Computed values

Ni2Ge [P-62m, #189]
functional: PBEsol
formation energy: -0.36 eV/atom
lab value: Ni2Ge (Pnma): formation enthalpy -26.3 kcal/mol (298 K)

Hf3GeO8 [P-43m, #215]
functional: r2SCAN
formation energy: -3.33 eV/atom

Pt2AuCrO6 [C2/m]
functional: r2SCAN+U
formation energy: -0.95 eV/atom

SnAc3S2 [Pmma, #51]
functional: r2SCAN
formation energy: -1.79 eV/atom

PbSrSeS [P4/mmm, #123]
functional: r2SCAN+rVV10
formation energy: -1.56 eV/atom

Nb4SrNa3O12 [R-3c, #167]
functional: r2SCAN
formation energy: -2.85 eV/atom

Cu3Ba4Si5 [R3, #146]
functional: vdW-DF-cx
formation energy: -0.37 eV/atom

MoWTa [P4/nmm, #129]
functional: r2SCAN
formation energy: -0.15 eV/atom